At the HSE06 on r²SCAN geometries level, an O atom (bonded to 1 In and 3 Zn; 2.46 Å from the defect) at an O vacancy holding two H (charge 0; as two H on metals; the missing O was bonded to 3 In and 1 Zn; nearest metals Zn at 1.9 Å, In at 2.1 Å, In at 2.2 Å, In at 2.8 Å and In at 3.0 Å) in amorphous ternary oxide containing indium and zinc in a mole ratio of 1 to 1 (remark: such values missed their lab check; a learned potential made the glass) shows a ¹⁷O quadrupolar coupling constant C_Q of 2.29 MHz. According to DFT (r2SCAN), an O atom (bonded to 3 In; to 3 In and 1 Zn without the defect; 2.42 Å from the defect) at an O vacancy (charge +2; the missing O was bonded to 3 In and 1 Zn; nearest metals In at 2.2 Å, In at 2.4 Å, In at 2.4 Å, Zn at 2.9 Å and Ga at 3.5 Å) in amorphous In-Ga-Zn oxide (In:Ga:Zn = 2:1:1) (remark: such values missed their lab check; a learned potential made the glass; includes a lasting rearrangement of the glass) has a ¹⁷O quadrupolar coupling constant C_Q of 5.96 MHz and a ηQ of 0.32. At the LAK on r²SCAN geometries level, an O atom (bonded to 4 Zn; 2.93 Å from the defect) at an O vacancy (charge +2; the missing O was bonded to 4 Zn; nearest metals Zn at 2.1 Å, Zn at 2.6 Å, Zn at 2.7 Å, Zn at 2.8 Å and Zn at 3.4 Å) in amorphous ternary oxide containing gallium and zinc in a mole ratio of 1 to 5 (remark: such values missed their lab check; a learned potential made the glass) shows a ¹⁷O quadrupolar coupling constant C_Q of -2.35 MHz. According to r²SCAN with semicore states, an O atom (bonded to 2 In, 1 Ga and 1 Zn at 2.01 to 2.11 Å) in amorphous 3:2:1 indium-gallium-zinc oxide (undefected host, quenched structure no. 7) (remark: such values missed their lab check; a learned potential made the glass) has a ¹⁷O quadrupolar coupling constant C_Q of 2.45 MHz.